Calculated properties

With r2SCAN+rVV10, we obtain for F₅O₂Ru [Immm, no. 71] a mean Bader charge (Ru) of 2.48 e, a mean Bader charge (O) of 0.07 e and a mean Bader charge (F) of -0.52 e. With r²SCAN, we obtain for Pt₅Y₃ [Cmcm, no. 63] a width of hyperbolic range of 0.00 eV and a mean interband ε2 from 800 to 2500 nm of 35.